Calculated properties

Calculations on B4As3N (space group P-43m, No. 215) with MACE-MPA-0+D3(BJ) (machine-learned potential) yield a mixing enthalpy with respect to F-43m BN and F-43m BAs of 415.8 meV per atom.
With LDA, we obtain for BaZnGaSn2 (space group I-4m2, No. 119) (remark: doubtful: it includes the strain energy of another functional's geometry) a ΔEf of -0.42 eV atom⁻¹.
Calculations on Ba2SrNSb (space group P4/mmm) with LDA (remark: without LO-TO splitting) yield a maximum zone-center phonon frequency (no LO-TO splitting) of 160 cm-1.
Calculations on Ca2In2S5 (space group P-3m1, No. 164) (+1.6% equibiaxial strain in (0001), other strain components zero) with r2SCAN+D3(BJ)-ATM yield a ΔE vs. the undeformed cell of 4.597 meV per atom and a mean in-plane stress (negative in compression) of 1.784 GPa.